An O atom (bonded to 3 In and 1 Zn; 3.23 Å from the defect) at an O vacancy (charge +2; the missing O was bonded to 3 In; nearest metals In at 2.1 Å, In at 2.2 Å, In at 2.3 Å, In at 3.2 Å and In at 3.3 Å) in amorphous indium gallium zinc oxide with an atomic ratio of In:Ga:Zn = 3:1:1 was studied in r2SCAN meta-GGA (remark: not checked against measurements; a learned potential made the glass; without the cell's charged background, about 0.2 eV higher per unit of positive charge; with the core hole its sign may differ), where its initial-state O 1s binding-energy shift (relative to its element's mean in the defect-free film) equals 0.33 eV and its initial-state O 1s binding-energy shift (relative to the same atom without the defect) equals 0.34 eV.
Within r2SCAN meta-GGA, an O atom (bonded to 3 In and 1 Ga; to 2 In and 1 Ga without the defect; 1.96 Å from the defect) at interstitial H (charge -1; as a hydroxyl; nearest metals In at 2.4 Å, In at 2.5 Å, In at 2.5 Å, In at 2.6 Å and In at 3.1 Å) in amorphous In-Ga-Zn oxide (In:Ga:Zn = 10:1:1) (remark: not checked against measurements; a learned potential made the glass; it may ionize in a larger cell; metals trap two of the electrons, and in HSE06 such forms are almost never as stable as charge +1; includes a lasting rearrangement of the glass; without the cell's charged background, about 0.2 eV higher per unit of positive charge; with the core hole its sign may differ) is found to have an initial-state O 1s binding-energy shift (relative to its element's mean in the defect-free film) of 0.29 eV and an initial-state O 1s binding-energy shift (relative to the same atom without the defect) of 0.46 eV.
An O atom (bonded to 3 In and 1 Zn; 2.67 Å from the defect) at interstitial H (charge -1; as H on metal; nearest metals In at 1.7 Å, In at 2.1 Å, Zn at 2.9 Å, Ga at 3.0 Å and In at 3.1 Å) in amorphous indium gallium zinc oxide with an atomic ratio of In:Ga:Zn = 4:2:3 was studied in r2SCAN meta-GGA (remark: not checked against measurements; a learned potential made the glass; usually not the lowest form at this charge; without the cell's charged background, about 0.2 eV higher per unit of positive charge; with the core hole its sign may differ), where its initial-state O 1s binding-energy shift (relative to its element's mean in the defect-free film) equals -0.37 eV and its initial-state O 1s binding-energy shift (relative to the same atom without the defect) equals -0.04 eV.
Within r2SCAN meta-GGA, an O atom (bonded to 2 In and 1 Ga; 2.82 Å from the defect) at an O vacancy holding one H (charge -1; as H on metal; the missing O was bonded to 2 In and 1 Ga; nearest metals Ga at 1.6 Å, In at 2.3 Å, Ga at 3.3 Å, In at 3.6 Å and In at 3.7 Å) in amorphous InGaZnO4 of low density (4.75 g/cm³) (remark: not checked against measurements; a learned potential made the glass; metals trap two of the electrons, and in HSE06 such forms are almost never as stable as charge +1; without the cell's charged background, about 0.2 eV higher per unit of positive charge; with the core hole its sign may differ) is found to have an initial-state O 1s binding-energy shift (relative to its element's mean in the defect-free film) of 0.02 eV and an initial-state O 1s binding-energy shift (relative to the same atom without the defect) of 0.04 eV.